crystal & space group & system & functional & remark & result \\
\hline
ZnGeO3 & Pnma & Cu substituting for Zn, 1 in 8 & GGA-PBEsol & - & substitution energy E$_{sub}$ 2.3 eV \\
V$_{8}$Ga$_{4}$B$_{3}$C & No. 160 & - & SevenNet-l3i5 (machine-learned potential) & - & elastic stiffness c44 55.68 GPa; ω$_{max}$(Γ) of the simulation cell 681.2 cm⁻¹; energy relative to the composition-weighted average of V$_{2}$GaC and V$_{2}$GaB in their R3m forms -1.407 meV/atom; Poisson's ratio (Hill) 0.357; v$_{L}$ (polycrystal) 5.646 km/s; transverse acoustic velocity v$_{T}$ in polycrystalline form 2.659 km/s \\
RbMgAgTe$_{2}$(100) surface & No. 119 & 6.7 Å thick film & r²SCAN & - & calculated minimum vertical band gap 0.986 eV \\
Sn$_{2}$Si$_{6}$C$_{7}$Ge & No. 160 & neutral point defect Ge$_{\mathrm{C}}$ (site 7 of 7), 48-atom cell, chemical potentials of the pure elements & vdW-DF2 & doubtful: it includes the strain energy of another functional's geometry & formation energy 2.8 eV \\
Pd$_{9}$PtAl$_{4}$ & No. 1 & intermediate pair configuration & r²SCAN & - & density of electronic states g(E) within roughly 0.4 eV on either side of the Fermi level 0.343 states/eV per atom \\
InAl3P3Sb & R3m & neutral Al vacancy (next to 1 P and 3 Sb), 32-atom cell & MS1 & doubtful: the moment doesn't fit the electron count, so bands are partly filled on this k-mesh & total spin magnetic moment of the cell 1.114 Bohr magnetons; largest atomic spin magnetic moment 0.292 Bohr magnetons \\
Sn3Ge2 & F222 & Sb substituting for Sn (site 2 of 3), 1 in 18 & r²SCAN+SOC & - & density of electronic states g(E) within roughly 0.4 eV on either side of the Fermi level 0.171 states/eV per atom \\
enargite-type Cu$_{3}$SbS$_{4}$ & - & point defect Cd$_{\mathrm{Sb}}$, 1 in every 4 substituted & WC & - & density of electronic states g(E) within roughly 0.4 eV on either side of the Fermi level 0.454 states/eV per atom \\
Mg$_{2}$SiO$_{4}$(010) surface & No. 70 & 11.6 Å thick film & rigid-ion Morse (force field) & - & surface formation energy 1.0 J/m2 \\
Pd$_{3}$AuSn$_{6}$(11-20) surface & No. 166 & 4.4 Å thick film & rev-vdW-DF2 & - & density of electronic states g(E) within roughly 0.2 eV on either side of the Fermi level 0.528 states/eV per atom \\
Ti$_{3}$TaCoAl$_{5}$(110) surface & No. 99 & 4.0 Å thick film & PET-OMat-S (machine-learned potential) & - & surface formation energy 1.7 J/m2 \\
BaAuSbTe3 & P21/m & (010) surface, 8.9 Å film & HSE06 & - & calculated electronic band gap 1.3 eV \\
Ta$_{2}$WMo$_{6}$ & - & film, in (100) orientation,, ~12 Å thick, indexed on the ordered crystal's axes, outermost Mo replaced by Ti & HISS+SOC & - & calculated electronic band gap 0.0 eV \\
Ga$_{6}$NP$_{2}$As$_{3}$ & No. 6 & point defect Al$_{\mathrm{Ga}}$ (site 6 of 6), 1 in every 12 substituted & r²SCAN & - & substitution energy E$_{sub}$ -0.4 eV \\
Ni$_{2}$AuSn$_{2}$ & No. 156 & neutral point defect Ni$_{\mathrm{Au}}$, 30-site supercell & HSE06 & - & density of electronic states g(E) within roughly 0.4 eV on either side of the Fermi level 0.309 states/eV per atom \\
Ti$_{5}$Co$_{3}$ & No. 193 & neutral point defect V$_{\mathrm{Ti}}$ (8-fold site), in the cobalt-rich limit, using a cell of 32 atoms & r²SCAN+rVV10 & - & formation energy 1.2 eV \\
In$_{5}$Bi(10-10) surface & No. 155 & 6.6 Å thick film & HSE06 & - & calculated electronic band gap 0.0 eV \\
YMn3AlGa3O12 & R-3 & - & SevenNet-0 (machine-learned potential) & not the ground state & K$_{0}$ 181 GPa \\
KNa$_{2}$Au$_{3}$C$_{6}$ & No. 12 & - & GGA-PBEsol & - & average volume per atom 20 Å^3/atom \\
Ge3Bi2S6 & R3m & neutral Bi interstitial, 33-atom cell, from the pure elements & HSE06 & doubtful: it includes the strain energy of another functional's geometry & formation energy 0.8 eV \\
NbV$_{2}$S$_{6}$ & No. 8 & - & r²SCAN+D3(BJ) & - & formation energy per atom -1.2 eV per atom \\
Ru$_{4}$AuAl$_{5}$(101) surface & No. 123 & 8.9 Å thick film & MACE-MPA-0 (machine-learned potential) & - & surface formation energy 2.4 J/m2 \\
CoCu4Al5 & C2/m & - & MACE-MPA-0 (machine-learned potential) & - & average volume per atom 14 Å^3/atom \\
Pd$_{8}$AuZn$_{2}$ & No. 12 & - & SevenNet-l3i5 (machine-learned potential) & without LO-TO splitting & top zone-centre optical mode 190 cm⁻¹ \\
Ti$_{5}$Pt$_{3}$ & No. 65 & - & HSE06 & - & density of electronic states g(E) within roughly 0.4 eV on either side of the Fermi level 0.739 states/eV per atom \\
Pt$_{4}$AuCu(110) surface & No. 123 & 5.9 Å thick film & r²SCAN+SOC & - & work function φ 5.4 eV \\
Ra$_{2}$PdO$_{3}$(001) surface & No. 71 & 6.7 Å thick film & HSE12s & - & calculated electronic band gap 2.1 eV \\
Pt4Ni3Sn & I4/mmm & - & GGA-PBEsol & - & average volume per atom 14 Å^3/atom \\
Ba4NiSbO8 & P2/m & Sr substituting for Ba (site 2 of 2), 1 in 8 & HSE06 & doubtful & calculated width of the largest electronic gap close to E$_{F}$ 1.613 eV \\
AuCuSn$_{2}$ & No. 1 & neutral point defect Cu$_{\mathrm{i}}$, 24-atom cell, chemical potentials of the pure elements & WC & doubtful: it includes the strain energy of another functional's geometry & formation energy 0.0 eV \\
AuCu$_{2}$Zn & No. 123 & point defect In$_{\mathrm{Zn}}$, 1 in every 8 substituted & r²SCAN & - & substitution energy E$_{sub}$ 0.4 eV \\
ZrTiNbN$_{3}$ & No. 15 & - & SevenNet-0 (machine-learned potential) & - & minimum optical phonon frequency ω$_{min}$ at the Γ point (imaginary modes negative) 51.47 cm⁻¹ \\